compound	system	theory	remark	spacing between the facing atomic planes of layers 1 and 2 (from the bottom) [Å]	spacing between the facing atomic planes of layers 2 and 3 (from the bottom) [Å]	spacing between the facing atomic planes of layers 3 and 4 (from the bottom) [Å]	spacing between the facing atomic planes of layers 4 and 5 (from the bottom) [Å]	spacing between the facing atomic planes of layers 5 and 6 (from the bottom) [Å]
6-layer WSe<sub>2</sub> film, AbA–CaC–BcB–CaC–AbA–BcB stacked from the bottom	stacking written from the bottom layer up, anion sites capitalized	optB86b-vdW	not checked against measurements; sensitive to the choice of valence shells	3.194	3.194	3.195	3.193	3.195